Computed values

DD-r2SCAN run on Si, Ge_Si-Va_Si pair, μ_tot(q = 0) = 0 μB, μ_tot(q = -1) = 1 μB, q = -1 in a metastable atomic configuration (remark: the spin is unsure; a lower electronic state was found; such values missed their lab check) finished: FWHM at 0 K of the luminescence from electron capture by a centre of charge 0 = 0.12 eV, free-to-bound emission linewidth at 0 K (hole capture in charge state -1) = 0.11 eV
DFT (r2SCAN) run on β-Si3N4 (P63/m), Os on Si's site, net spin 1 μB at charge +1 and 0 μB at charge 0 (remark: such values missed their lab check) finished: FWHM at 0 K of the luminescence from electron capture by a centre of charge +1 = 0.49 eV
DD-r2SCAN run on GaN, Va_N, total magnetization (μB): 0 for q = +3, 1 for q = +2 (remark: one charge is never the lowest (negative U); such values missed their lab check) finished: FWHM at 0 K of the luminescence from electron capture by a centre of charge +3 = 0.41 eV
HISS run on monoclinic HfO₂ (P2₁/c), Hᵢ-Nᵢ pair, μ_tot(q = +3) = 1 μB, μ_tot(q = +2) = 0 μB, q = +2 in a metastable atomic configuration (remark: the pair isn't bound at some charges; such values missed their lab check) finished: FWHM at 0 K of the luminescence from electron capture by a centre of charge +3 = 0.48 eV
DD-r2SCAN run on AlN, Ru_Al, total magnetization (μB): 2 for q = -1, 3 for q = -2 (remark: the spin is unsure; a lower electronic state was found; such values missed their lab check) finished: FWHM at 0 K of the luminescence from electron capture by a centre of charge -1 = 0.45 eV
HISS run on 4H-SiC, Cl_C-Va_C pair, both on k sites of C, spin moment 0 μB in charge state +3 and 1 μB in charge state +2, metastable in charge state +3 (remark: such values missed their lab check) finished: FWHM at 0 K of the luminescence from electron capture by a centre of charge +3 = 0.41 eV, free-to-bound emission linewidth at 0 K (hole capture in charge state +2) = 0.41 eV
HISS run on monoclinic ZnGaInO₄ (P2/m), Rh_Ga, ordered cations, spin moment of 0 μB in the +2 charge state and 1 μB in the +1 charge state (remark: such values missed their lab check) finished: FWHM at 0 K of the luminescence from electron capture by a centre of charge +2 = 0.58 eV
hybrid DFT (HSE06) run on bixbyite In₂O₃, Va_In, 6-fold O-coordinated In site, mean distance 2.19 Å, total magnetic moment 1 μB for q = 0 and 0 μB for q = -1 (remark: one charge is never the lowest (negative U); a lower electronic state was found; the host also self-traps holes; such values missed their lab check) finished: free-to-bound emission linewidth at 0 K (hole capture in charge state -1) = 0.48 eV
hybrid DFT (HSE06) run on Ge, Co_Ge, total magnetization (μB): 2 for q = -1, 3 for q = -2 (remark: this level is far from its measurements; such values missed their lab check) finished: FWHM at 0 K of the luminescence from electron capture by a centre of charge -1 = 0.06 eV, free-to-bound emission linewidth at 0 K (hole capture in charge state -2) = 0.04 eV
HISS run on zinc-blende SiGe, Va_Si-Fᵢ pair, ordered compound, not a random alloy, M_tot(q = -1) = 2 μB, M_tot(q = -2) = 1 μB (remark: the same atoms are lower as another defect; the spin is unsure; such values missed their lab check) finished: free-to-bound emission linewidth at 0 K (hole capture in charge state -2) = 0.08 eV
DD-r2SCAN run on zircon-type HfSiO₄, Va_O, total magnetization (μB): 0 for q = 0, 1 for q = -1 (remark: one charge is never the lowest (negative U); such values missed their lab check) finished: free-to-bound emission linewidth at 0 K (hole capture in charge state -1) = 0.54 eV
DD-r2SCAN run on beta-gallium sesquioxide (No. 12), Tc substitutional on Ga, on Ga bonded to 6 O at 2.00 Å on average, magnetization 1 μB per cell at charge +3 and 2 μB per cell at charge +2, not the lowest-energy form at charge +3 (remark: such values missed their lab check) finished: FWHM at 0 K of the luminescence from electron capture by a centre of charge +3 = 0.52 eV
HISS run on GaAs, Cr_Ga, total magnetization (μB): 3 for q = 0, 4 for q = -1 (remark: such values missed their lab check) finished: FWHM at 0 K of the luminescence from electron capture by a centre of charge 0 = 0.11 eV, free-to-bound emission linewidth at 0 K (hole capture in charge state -1) = 0.12 eV
hybrid DFT (HSE06) run on α-quartz SiO₂, Pd_Si, total magnetization (μB): 1 for q = +1, 2 for q = 0 (remark: the spin is unsure; a lower state was found; such values missed their lab check) finished: FWHM at 0 K of the luminescence from electron capture by a centre of charge +1 = 0.59 eV
DFT (r2SCAN) run on monoclinic ZrO₂ (P2₁/c), Re_Zr, total magnetization (μB): 1 for q = +2, 2 for q = +1 (remark: such values missed their lab check) finished: FWHM at 0 K of the luminescence from electron capture by a centre of charge +2 = 0.53 eV
HISS run on hexagonal La₂O₃, Zn_La, total magnetization (μB): 2 for q = +1, 1 for q = 0 (remark: the same atoms are lower as another defect; such values missed their lab check) finished: FWHM at 0 K of the luminescence from electron capture by a centre of charge +1 = 0.48 eV